First-principles data

With r2SCAN ΔSCF on HSE06 geometries, we obtain for a Si atom (bonded to 1 O at 1.69 Å and 3 Si at 2.35 to 2.36 Å; 1.7 Å from the defect's centre; 0.7 Å into the Si from the interface) at a regular Si-Si bond with added F (charge -1; 0.3 Å into the amorphous SiO2 from the interface) in a stack of SiO2 on (001)-oriented Si (remark: atoms' shifts narrowly missed their lab check; one small model of the interface; the passivant doesn't stay bonded at the defect; the frozen core made Si's shifts 12% too large in test molecules) a ΔBE(Si 2p) vs. the interior mean of defect-free Si of 0.60 eV.

With HSE06 ΔSCF, we obtain for a Si atom (bonded to 3 O at 1.63 to 1.64 Å; 1.5 Å from the defect's centre; 4.1 Å into the amorphous SiO2 from the interface) at an O vacancy (charge 0; 4.6 Å into the amorphous SiO2 from the interface) in a stack of SiO2 film on (1-100)-oriented 4H-SiC (remark: atoms' shifts narrowly missed their lab check; one small model of the interface; the frozen core made Si's shifts 12% too large in test molecules) a ΔE_B(Si 2p) relative to the same atom in the defect-free system of -0.85 eV.